At the HSE06 level, InAl2BP4 in Amm2, #38 shows a shear modulus (Hill average) of 53.87 GPa, a Young's modulus (Hill average) of 134.8 GPa, a Poisson's ratio (Hill average) of 0.252, a Vickers hardness (empirical estimate) of 8.134 GPa, a longitudinal speed of sound in a polycrystal of 7.049 km/s and a transverse speed of sound in a polycrystal of 4.062 km/s. At the HSEsol level, ZrNi2Sn(10-10) in P63/mmc, #194 (thickness t = 3.7 Å) shows a density of states within about 0.2 eV of the Fermi level of 0.413 states/eV per atom. According to r²SCAN+rVV10, Hg6Zn3TeS5Se3 in P1, #1 (short dopant–dopant distance) (remark: doubtful: the reference from which the result counts may be unsound) has an interaction energy of the pair (negative for attraction) of -0.131 eV. According to r²SCAN+D3(BJ), Au7Cu2 in P-62m, #189 has a density of states within about 0.2 eV of the Fermi level of 0.260 states/eV per atom. At the HSE06 level, the point defect K_Cs (site 3 of 4) in Cs2PbO2 in P-1, #2 (1 out of 16) shows a calculated widest gap near the Fermi level of 2.689 eV and a calculated gap between filled and empty levels of 2.689 eV. According to r2SCAN, a (100) film of Y2Mo2Ge2C (about 9 Å thick (on the ordered crystal's own axes), with W for the outermost Mo) has a density of states within about 0.2 eV of the Fermi level of 0.506 states/eV per atom. According to r2SCAN, the point defect Li_Pd in SrRhPdP2 in I-4m2, #119 (1 out of 5) has a density of states within about 0.4 eV of the Fermi level of 0.533 states/eV per atom. According to PBEsol, YInSn(11-20) in P3m1, #156 (thickness t = 6.9 Å) has a work function of 4.2 eV. At the PBEsol level, the point defect La_Y in yttrium monoaluminate in Pnma, #62 (1 out of 8) shows a substitution energy of 0.5 eV. According to HSE06, Ag2PdO2(110) in C2/m, #12 (thickness t = 11.3 Å) has an ionization energy of 6.1 eV. According to HISS, Mg2CdZnTe4(11-20) in R3m, #160 (thickness t = 11.2 Å) has an ionization energy of 6.3 eV. At the HISS level, Sr2OTe(010) in Cmcm, #63 (thickness t = 14.6 Å) shows an electron affinity of 1.3 eV. At the PBEsol level, Pt3Ge2Si2(001) in C2/m, #12 (thickness t = 14.9 Å) shows a calculated band gap of 0.0 eV. According to HSE06, the point defect Sb_S (2-fold site) in sodium metathioborate in R-3c, #167 (1 out of 24) has a calculated widest gap near the Fermi level of 1.731 eV, a calculated gap between filled and empty levels of 1.495 eV, a net spin moment of the cell of 1 μB and a largest spin moment on one atom of 0.193 μB. According to r2SCAN, the neutral point defect Bi_Pd in Ba5Pd2Bi in Fmmm, #69 (simulation box of 32 atoms) has a mean outward shift of the defect site's first shell of neighbours of 0.130 Å and a largest shift of a host atom of 0.231 Å. At the HSE06 level, Pb substituting for Ge (next to 4 Ge) in Ge3Si in Cmcm (1 in 24) shows a calculated widest gap near the Fermi level of 0.655 eV and a calculated gap between filled and empty levels of 0.655 eV. According to HSE06, V2MoMn in Fm-3m, #225 has a density of states within about 0.4 eV of the Fermi level of 0.524 states/eV per atom. At the r²SCAN+SOC level, a neutral Ge vacancy (next to 3 C and 1 Si) in GeSi3C in Cm (40-atom cell) shows a density of states within about 0.4 eV of the Fermi level of 0.161 states/eV per atom. According to LDA, GaGe2Sb in I-42d has a volume of 25 Å³/atom. According to r²SCAN+D3(BJ), TiReMoS3Se3 in Cm, #8 has a density of 6.331 g/cm³, a mean distance to the nearest neighbour of 2.428 Å, a lattice constant a of 12.65 Å, a lattice constant b of 3.260 Å, a lattice constant c of 9.843 Å and a β of the conventional cell of 121.0 °. According to rVV10, GaAlAsSb(010) in Pmm2, #25 (thickness t = 18.8 Å) (remark: doubtful: it includes the strain energy of another functional's geometry) has a surface energy of 0.7 J/m2. According to LDA, the neutral point defect Si_Ge (site 1 of 2) in GeSi7 in R3m, #160 (supercell size: 48 atoms, chemical potential limit: Ge-rich) (remark: doubtful: it includes the strain energy of another functional's geometry) has a defect formation energy of 0.0 eV. At the HSE06 level, YHf2N3 in P-3m1, #164 (remark: doubtful: it includes the strain energy of another functional's geometry) shows an energy of formation of -1.8 eV/atom. At the r2SCAN level, the neutral point defect Cu_Si in Ba2CuGeSi2 in Fmmm, #69 (24-atom supercell, referenced to the pure elements) shows a defect formation energy of 1.5 eV. According to r2SCAN, the neutral point defect Va_O in plutonium(III) oxysulfide in P-3m1, #164 (30-atom supercell, referenced to the pure elements) (remark: doubtful: it includes the strain energy of another functional's geometry) has a defect formation energy of 5.7 eV. According to r2SCAN, Tl2MnSnTe4(100) in I-42m, #121 (thickness t = 12.6 Å) (remark: not the ground state) has a surface energy of 0.2 J/m2. According to PBEsol, the (11-20) surface of Ce2N2Se in P-3m1 (3.9 Å film) has an ionization energy of 4.4 eV. At the HSE06 level, KNaO in Cmmm shows a volume of 21 Å³/atom. According to PBEsol+D3(BJ), a slab cut parallel to the (110) plane of Rb3Bi (approximately 10 Å thick, with K on the outermost Rb sites) has a density of states within about 0.2 eV of the Fermi level of 0.698 states/eV per atom. According to HISS, the (001) surface of GdCrO3 in Pnma (10.5 Å film) (remark: not the ground state) has a largest spin moment on one atom of 6.936 μB. At the r2SCAN level, Y5ScAl4 in P4/mmm, #123 shows an energy of formation of -0.4 eV/atom. At the HSE06 level, ScCoNiGe2(100) in I-4m2, #119 (thickness t = 5.7 Å) shows a density of states within about 0.2 eV of the Fermi level of 0.310 states/eV per atom, a spin polarisation near the Fermi level of 8.50 % and a largest spin moment on one atom of 1.687 μB.